Simulation summary

Ce₂ThO₆ (space group Immm, orthorhombic)
functional: HSE06, with a core hole
HSE06 site-to-site O 1s BE range (max − min): 0.07 eV

GaTiTaO₆ (space group P4₂nm, tetragonal)
functional: HSE06, with a core hole
HSE06 site-to-site O 1s BE range (max − min): 0.16 eV

perovskite CaSnO₃
functional: HSE06, with a core hole
HSE06 site-to-site O 1s BE range (max − min): 0.01 eV

AlTa₃O₉ (space group Pmc2₁, orthorhombic)
functional: HSE06, with a core hole
HSE06 site-to-site O 1s BE range (max − min): 1.70 eV

Ce₅Zr₃O₁₆ (space group C222, orthorhombic)
functional: HSE06, with a core hole
HSE06 site-to-site O 1s BE range (max − min): 0.18 eV

TiSn2O4 (space group P42/mbc)
functional: HSE06, with a core hole
HSE06 site-to-site O 1s BE range (max − min): 0.18 eV

Sr₆SnO₈ (space group Fm3̄m, cubic)
functional: HSE06, with a core hole
HSE06 site-to-site O 1s BE range (max − min): 0.05 eV

CuNbO₃ (space group C2/m, monoclinic)
functional: HSE06, with a core hole
HSE06 site-to-site O 1s BE range (max − min): 0.11 eV